DFT-PBEsol gives a (100) slab of PdRh2La2 [P4/mbm, no. 127] (11.0 Å slab) a surface energy of 1.22 J/m2. DFT-HSE06 predicts that a neutral Sb-site vacancy (V(Sb)) (site 1 of 3) in Al5InP3Sb3 [P3m1, no. 156] (48 atoms/cell) (remark: doubtful: the moment doesn't fit the electron count, so bands are partly filled on this k-mesh) has a theoretical gap between filled and empty levels of 0.000 eV, a net spin moment of the cell of 0.500 μB and a largest spin moment on one atom of 0.060 μB. DFT-HSE06 predicts that SnScTe [P4/nmm, no. 129] has a density of states within about 0.4 eV of the Fermi level of 0.337 states/eV per atom. DFT-r2SCAN gives a (001) slab of Ni6PdFe2 [C2/m, no. 12] (14.3 Å slab) a net moment of 1.18 μB/atom. GAM predicts that Rh8La3Sr [R3m, no. 160] has a density of states within about 0.4 eV of the Fermi level of 0.849 states/eV per atom. DFT-HSE06 gives TiTaMoRh [F-43m] a density of states within about 0.2 eV of the Fermi level of 0.262 states/eV per atom and a mean Fermi velocity of 4.871 10⁵ m/s. DFT-r2SCAN gives Tl3Lu5 [P63/mcm, no. 193] a lattice constant a of 8.774 Å and a lattice constant c of 6.441 Å. r2SCAN+SOC predicts that a Zr-on-Y substitution (Zr(Y)) (next to 3 P and 3 Te) in Y8P3Te4Se [R-3m, no. 166] (1-in-16 replacement) (remark: doubtful: it includes the strain energy of another functional's geometry) has a substitution energy of 1.24 eV. DFT-PBEsol predicts that a vanadium-on-Nb substitution in NbGe2 [P3212, no. 153] (1-in-9 replacement) has a substitution energy of 0.68 eV. DFT-r2SCAN predicts that Ga2CuPd3 [Ibam, no. 72] has an energy of formation of -0.50 eV/atom. DFT-PBEsol predicts that the neutral Ta self-interstitial (Ta(i)) in Ta3HfC2 [P63/mmc, no. 194] (48 atoms/cell) has a density of states within about 0.4 eV of the Fermi level of 0.532 states/eV per atom. HSEsol predicts that a (010) slab of Cu2Mg5Ca [Immm, no. 71] (12.3 Å slab) has a work function of 3.40 eV.